Simulation summary

r²SCAN gives hexagonal CoN$_3$Sr$_4$ (space group P$\bar{6}$m2, No. 187) (remark: the magnetic order is undecided) a largest atomic moment of 0.39 μB, a magnetisation of 0.00 T, a size of the spin polarisation at Fermi level of 15 % and a lead of parallel spins over the best other order of 3 meV per magnetic atom.
r²SCAN gives Fe9C2 (space group P321) a largest atomic moment of 2.62 μB, a magnetisation of 2.23 T, a size of the spin polarisation at Fermi level of 50 % and a lead of parallel spins over the best other order of 50 meV per magnetic atom.
r²SCAN gives monoclinic La$_3$O$_{12}$V$_4$ (space group Pm, No. 6) a largest atomic moment of 0.97 μB, a magnetisation of 0.00 T and a lead of parallel spins over the best other order of -49 meV per magnetic atom.
r2SCAN+U+rVV10 predicts that MoRuScCdBa$_4$O$_{12}$ (space group No. 59) has a largest atomic moment of 1.50 μB, a magnetisation of 0.00 T and a lead of parallel spins over the best other order of -28 meV per magnetic atom.
r²SCAN gives trigonal Co$_3$MgZn$_2$ (space group P3m1, No. 156) (remark: the magnetic order is undecided) a largest atomic moment of 1.96 μB, a magnetisation of 0.80 T, a size of the spin polarisation at Fermi level of 44 % and a lead of parallel spins over the best other order of 0.0 meV per magnetic atom.
r²SCAN gives orthorhombic Co$_5$GaIr$_2$ (space group Cmmm, No. 65) a largest atomic moment of 2.18 μB, a magnetisation of 1.28 T, a size of the spin polarisation at Fermi level of 61 % and a lead of parallel spins over the best other order of 91 meV per magnetic atom.
r²SCAN predicts that orthorhombic IrLa$_2$MnN$_4$ (space group Cmmm, No. 65) has a largest atomic moment of 2.79 μB, a magnetisation of 0.00 T, a size of the spin polarisation at Fermi level of 0.00 % and a lead of parallel spins over the best other order of -120 meV per magnetic atom.
r²SCAN predicts that monoclinic Au$_2$IrO$_5$Pt$_2$ (space group Pm, No. 6) (remark: the magnetic order is undecided) has a largest atomic moment of 0.23 μB, a magnetisation of 0.01 T, a size of the spin polarisation at Fermi level of 0.00 % and a lead of parallel spins over the best other order of -3 meV per magnetic atom.
r2SCAN+U gives InTiF4 (space group Pna21) a largest atomic moment of 0.70 μB, a magnetisation of 0.00 T and a lead of parallel spins over the best other order of -1 meV per magnetic atom.
r²SCAN predicts that cubic Ga$_8$MnMo (space group Pm$\bar{3}$m, No. 221) has a largest atomic moment of 1.28 μB, a magnetisation of 0.04 T, a size of the spin polarisation at Fermi level of 44 % and a lead of parallel spins over the best other order of 4 meV per magnetic atom.
r2SCAN+U predicts that MgMn3O4 (space group P63mc) has a largest atomic moment of 4.04 μB, a magnetisation of 0.00 T and a lead of parallel spins over the best other order of -106 meV per magnetic atom.
r²SCAN predicts that LiFe3Ni3SiP3 (space group P-6m2) (remark: the magnetic order is undecided) has a largest atomic moment of 1.75 μB, a magnetisation of 0.15 T, a size of the spin polarisation at Fermi level of 11 % and a lead of parallel spins over the best other order of -62 meV per magnetic atom.
r2SCAN+U predicts that triclinic FeMoO4 (space group P-1, triclinic) has a largest atomic moment of 3.98 μB, a magnetisation of 0.00 T and a lead of parallel spins over the best other order of -61 meV per magnetic atom.
r²SCAN gives orthorhombic MgMoO (space group Ima2, No. 46) a largest atomic moment of 0.46 μB, a magnetisation of 0.06 T, a size of the spin polarisation at Fermi level of 22 % and a lead of parallel spins over the best other order of 7 meV per magnetic atom.
r2SCAN+U+rVV10 predicts that triclinic MoO$_7$V$_2$ (space group P$\bar{1}$, No. 2) has a largest atomic moment of 0.80 μB, a magnetisation of 0.00 T and a lead of parallel spins over the best other order of -3 meV per magnetic atom.
r²SCAN gives orthorhombic C$_3$CrMo$_3$ (space group Pmmn, No. 59) a largest atomic moment of 1.72 μB, a magnetisation of 0.00 T, a size of the spin polarisation at Fermi level of 0.00 % and a lead of parallel spins over the best other order of -88 meV per magnetic atom.
r2SCAN+rVV10 gives monoclinic GeMn$_2$Se$_6$Ta (space group C2/m, No. 12) (remark: the magnetic order is undecided) a largest atomic moment of 4.35 μB, a magnetisation of 0.06 T, a size of the spin polarisation at Fermi level of 10 % and a lead of parallel spins over the best other order of -61 meV per magnetic atom.
r2SCAN+rVV10 predicts that orthorhombic Cs$_2$Ni$_3$Te$_4$ (space group Ibam, No. 72) has a largest atomic moment of 0.65 μB, a magnetisation of 0.02 T, a size of the spin polarisation at Fermi level of 34 % and a lead of parallel spins over the best other order of -12 meV per magnetic atom.
r²SCAN predicts that HoTi2Al (space group Pbcm) (remark: 4f moments left out; the magnetic order is undecided) has a largest atomic moment of 0.93 μB, a magnetisation of 0.00 T and a size of the spin polarisation at Fermi level of 0.00 %.
r²SCAN gives tetragonal Al$_6$Ir$_7$Mn$_3$ (space group P4mm, No. 99) a largest atomic moment of 3.74 μB, a magnetisation of 0.00 T, a size of the spin polarisation at Fermi level of 0.00 % and a lead of parallel spins over the best other order of -105 meV per magnetic atom.
r²SCAN predicts that monoclinic CoN$_5$Ti$_2$Y$_2$ (space group Cm, No. 8) has a largest atomic moment of 1.99 μB, a magnetisation of 0.00 T, a size of the spin polarisation at Fermi level of 0.00 % and a lead of parallel spins over the best other order of -17 meV per magnetic atom.
r2SCAN+rVV10 gives RuNb2O7 (space group P21212) a largest atomic moment of 1.11 μB, a magnetisation of 0.00 T and a size of the spin polarisation at Fermi level of 0.00 %.
r2SCAN+rVV10 gives CoGeMo2Se6 (space group P1) a largest atomic moment of 2.06 μB, a magnetisation of 0.00 T and a lead of parallel spins over the best other order of -179 meV per magnetic atom.
r2SCAN+rVV10 predicts that triclinic Ag$_2$Cu$_2$O$_5$Se (space group P$\bar{1}$, No. 2) has a largest atomic moment of 0.58 μB, a magnetisation of 0.00 T and a lead of parallel spins over the best other order of -47 meV per magnetic atom.
In experiments on FeTaO4 (P42/mnm), the ordered moment is 2.96 μB (for Fe, 77 K). r²SCAN predicts that FeTaO4 (space group Pmc21) has a largest atomic moment of 3.46 μB and a magnetisation of 0.00 T.
r²SCAN predicts that monoclinic Al$_{12}$Be$_2$Na$_2$Ni$_7$O$_{36}$Y (space group Pm, No. 6) (remark: the magnetic order is undecided) has a largest atomic moment of 1.97 μB, a magnetisation of 0.06 T and a lead of parallel spins over the best other order of 0.0 meV per magnetic atom.
r²SCAN predicts that Ti4Cu2O (space group Fd-3m) (remark: the magnetic order is undecided) has a largest atomic moment of 0.38 μB, a magnetisation of 0.28 T, a size of the spin polarisation at Fermi level of 23 % and a lead of parallel spins over the best other order of 3 meV per magnetic atom.
r2SCAN+rVV10 gives monoclinic Bi$_5$LaMn$_2$Sn (space group P2$_1$/m, No. 11) a largest atomic moment of 3.96 μB, a magnetisation of 0.00 T, a size of the spin polarisation at Fermi level of 0.00 % and a lead of parallel spins over the best other order of -67 meV per magnetic atom.
r²SCAN gives Ca2IrO4 (space group Pbam) a largest atomic moment of 0.47 μB, a magnetisation of 0.00 T and a lead of parallel spins over the best other order of -7.2 meV per magnetic atom.
r²SCAN predicts that tetragonal Co$_3$Nb$_5$ (space group P4/mmm, No. 123) (remark: the magnetic order is undecided) has a largest atomic moment of 1.73 μB, a magnetisation of 0.51 T, a size of the spin polarisation at Fermi level of 22 % and a lead of parallel spins over the best other order of 0.0 meV per magnetic atom.
r²SCAN predicts that triclinic BaNiTe$_3$ (space group P$\bar{1}$, No. 2) (remark: the magnetic order is undecided) has a largest atomic moment of 0.99 μB, a magnetisation of 0.08 T, a size of the spin polarisation at Fermi level of 74 % and a lead of parallel spins over the best other order of 0.0 meV per magnetic atom.
r2SCAN+U predicts that monoclinic Cd$_2$Mn$_3$O$_8$ (space group C2/m, No. 12) (remark: the magnetic order is undecided) has a largest atomic moment of 2.67 μB, a magnetisation of 0.72 T and a lead of parallel spins over the best other order of 0.0 meV per magnetic atom.